DFT results

rev-vdW-DF2//r2SCAN+rVV10 run on Co(0001) with 1.2 Br per nm² on its terrace, etch step *Co + *Br → CoBr(g) (the Co is an adatom, and takes Br from the terrace), 0.84 nm² cell (remark: not checked against measurements; the open-shell product is less sure) finished: reaction energy with the separated products as the final state = 4.01 eV
rev-vdW-DF2 run on elementary step hfac* + H₂O₂* → H(hfac)* + OOH* over Ir(111), Hhfac: hexafluoroacetylacetone (enol), hfac: hexafluoroacetylacetonate (remark: not checked against measurements) finished: energy of reaction with all species adsorbed separately = -0.07 eV
rev-vdW-DF2//r2SCAN+rVV10 run on pristine Ru(0001), reaction [C2H2N3]H* + HfCp(NMe2)3 → [C2H2N3]Hf(C5H5)(NMe2)2* + HNMe2 (HfCp(NMe2)3 = (cyclopentadienyl)tris(dimethylamido)hafnium) at a full inhibitor layer of 1,2,4-triazole (bound by triazole → C2H3N3*; 3.8 per nm²), less one molecule per cell,, 1.57 nm² cell (remark: not checked against measurements; the separated products may be too high) finished: ΔE_rxn (separated reactants → separated products) = -0.24 eV
r2SCAN+rVV10//rev-vdW-DF2 run on the reaction CNH* → CN* + H* on Si/Ti-terminated C54-TiSi2(131) (axes a < b < c) (remark: not checked against measurements) finished: energy of reaction with all species adsorbed separately = 0.01 eV
r2SCAN+rVV10 run on amorphous SiO₂ surface with an OH density of 4.1 nm⁻², reaction [C5H12O2Si]H* + RuO4 → [C5H12O2Si]ORuO2(OH)* at a full inhibitor layer of trimethoxy(propyl)silane (bound by Si(nPr)(OMe)3 + H* → SiC5H13O2* + CH4O; 2.8 per nm²), 1.45 nm² cell (remark: not checked against measurements; one patch of a glass that a learned potential made; the slab has a lower form) finished: ΔE_rxn (separated reactants → adsorbed products) = -1.18 eV
rev-vdW-DF2 run on decomposition CH₃CHNCH₃* → CH₃CNCH₃* + H* over Si-terminated IrSi(011), indexed with b < a < c (remark: not checked against measurements) finished: energy of reaction with all species adsorbed separately = -0.36 eV
rev-vdW-DF2 run on O₂* → 2 O* on the Si-terminated (110) surface of Mo₃Si (remark: not checked against measurements) finished: energy of reaction with all species adsorbed separately = -3.67 eV
rev-vdW-DF2 run on elementary step SiH₂N(CH₃)₂* → SiHN(CH₃)₂* + H* at the Co/Si-terminated (100) surface of CoSi (remark: not checked against measurements) finished: energy of reaction with all species adsorbed separately = 0.32 eV
r2SCAN+rVV10//rev-vdW-DF2 run on reaction Mo(cyclo[C(CHCH3)CHCHCHCHCH])(PhEt)* → Mo(PhEt)* + cyclo[C(CHCH3)CHCHCHCHCH]* on Mo(110), PhEt: ethylbenzene (remark: this method puts whole depositions too far uphill) finished: energy of reaction with all species adsorbed separately = -0.55 eV
RPBE//rev-vdW-DF2 run on the reaction AlH(CH3)* → AlH* + CH3* on Al-terminated Al3Ti(110) (remark: this method puts whole depositions too far uphill) finished: energy of reaction with all species adsorbed separately = 0.55 eV
HSE06-D3(BJ)//r2SCAN+rVV10 run on clean m-HfO₂(001), etch step F2(g) → F (on 1 Hf and 1 O) + F (on 2 Hf) (F2 breaking its F-F bond), 1.06 nm² cell (remark: not checked against measurements; the surface is metastable, as it has a lower form) finished: reaction energy ΔEr from the isolated reactants to the product = -3.77 eV
r2SCAN+rVV10//rev-vdW-DF2 run on elementary step HCHO* + * → HCO* + H* on TaSi₂(101̄2) with Si termination (remark: not checked against measurements; the surface itself rearranges) finished: energy of reaction with all species adsorbed separately = 0.41 eV
optB88-vdW//r2SCAN+rVV10 run on wurtzite CoO(0001) with 5.7 bridging OH per nm² (a model of native cobalt oxide), reaction O-H* + MoO2Cl2 → O-MoO2Cl* + HCl at a full inhibitor layer of acetic acid (bound by AcOH + OH* → C2H3O2* + H2O; 5.7 per nm²), less one molecule per cell,, 1.40 nm² cell (remark: not checked against measurements; this method nearly closes the oxide's gap) finished: ΔE_rxn (separated reactants → adsorbed products) = -1.48 eV, ΔE_rxn (separated reactants → separated products) = -1.01 eV
optB88-vdW//r2SCAN+rVV10 run on pristine W(110), reaction HfCl4 → HfCl3* + Cl* at a full inhibitor layer of ethanethiol (bound by EtSH → C2H5S* + ½ H2; 6.1 per nm²), 1.48 nm² cell (remark: not checked against measurements; a product has no bond to the surface, and might desorb; other bonds change too; the inhibitors move aside, over an unknown barrier) finished: ΔE_rxn (separated reactants → adsorbed products) = -0.99 eV
rev-vdW-DF2 on r2SCAN+rVV10 geometries run on OH-containing amorphous SiO₂ (OH/Si molar ratio 1/6, cell composition Si₃₆O₇₅H₆), reaction Si-O + H2 → Si-H + H-O of one molecule with one Si-O bond, at one 1.63 Å bond picked for a low product, with the attacked Si bonded to 4 O, and the leaving O to 2 Si at an angle of 125° to the bond (remark: the same calculation in r2SCAN+rVV10 missed its lab check on reaction energies; the glass is a bond-switching model) finished: energy change on reaction, starting from the free gas and the gas-free glass (negative when favoured) = 0.54 eV
r2SCAN+rVV10 run on hydrogenated amorphous silicon carbonitride (SiCN:H) with 39% H (modelled as Si36N22C28H54), reaction Si-N + HCl → Si-Cl + H-N of one molecule with one Si-N bond, at one 1.77 Å bond picked for a low transition state, with the attacked Si bonded to 1 H, 1 N and 2 C, and the leaving N to 1 H and 2 Si at angles of 114° and 121° to the bond (remark: this method missed its lab check on reaction energies; the glass is a bond-switching model) finished: energy change on reaction, starting from the free gas and the gas-free glass (negative when favoured) = -1.66 eV
r2SCAN+rVV10 run on amorphous Al₂O₃ surface with an OH density of 7.2 nm⁻², reaction O-H* + HfCl4 → O-HfCl3* + HCl, 1.11 nm² cell (remark: not checked against measurements; one patch of a glass that a learned potential made; other bonds change too; the slab has a lower form) finished: ΔE_rxn (separated reactants → adsorbed products) = -1.71 eV, ΔE_rxn (separated reactants → separated products) = -1.43 eV, by-product desorption energy = 0.29 eV
RPBE//rev-vdW-DF2 run on the reaction CHCHCHCHCHCH2CHC* → CHCHCHCHCHCHCHC* + H* on Al-terminated θ-CuAl2(001) (remark: not checked against measurements) finished: energy of reaction with all species adsorbed separately = 0.15 eV
r2SCAN+rVV10//rev-vdW-DF2 run on surface reaction P2_ads → 2 P_ads at the Al/Rh-terminated (110) surface of RhAl (remark: not checked against measurements; an adsorbate's atoms are at most weakly bonded to each other) finished: energy of reaction with all species adsorbed separately = 0.15 eV
rev-vdW-DF2 run on dissociation of adsorbed O₃ into adsorbed O₂ and O on Cl-precovered Rh(111) (4.0 Cl atoms per nm²), 1.01 nm² cell (remark: not checked against measurements; an adsorbed state may be short-lived; it may split as it lands) finished: energy of reaction with all species adsorbed separately = -2.26 eV
r2SCAN+rVV10 run on β-Si3N4(0001) with 6.0 OH and 6.0 NH per nm², reaction O-H* + Hf(OiPr)4 → O-Hf(OiPr)3* + iPrOH (Hf(OiPr)4 = tetraisopropoxohafnium), 1.50 nm² cell (remark: not checked against measurements; the slab has a lower form) finished: ΔE_rxn (separated reactants → adsorbed products) = -1.75 eV, ΔE_rxn (separated reactants → separated products) = -0.80 eV, by-product desorption energy = 0.95 eV
optB88-vdW//rev-vdW-DF2 run on surface reaction WBr₂* + H* → WBr* + HBr* on the Si-terminated (112) surface of tetragonal WSi₂ (remark: this method puts whole depositions too far uphill) finished: energy of reaction with all species adsorbed separately = 1.59 eV
RPBE//r2SCAN+rVV10 run on Si(001)-(2×1), bare except at the reaction site, reaction SiH2CH3* → SiH(CH3)* + H* (decomposition of an adsorbed fragment; the group's H moves to a surface Si atom that is bonded to its site, and its Si atom bonds to a surface Si atom that is bonded to its site) at neighbouring atoms of two dimers in one row (Si-SiH2CH3 and Si-H), 2.36 nm² cell (remark: not checked against measurements; a bare dimer is flat rather than buckled in some state; a structure isn't fully relaxed; its electronic state is in doubt) finished: energy of reaction to the product, lowest-energy site found = -0.51 eV
optB88-vdW//rev-vdW-DF2 run on CHCHO(a) → C₂H₂(a) + O(a) on the Ni(111) facet (remark: not checked against measurements) finished: energy of reaction with all species adsorbed separately = -0.66 eV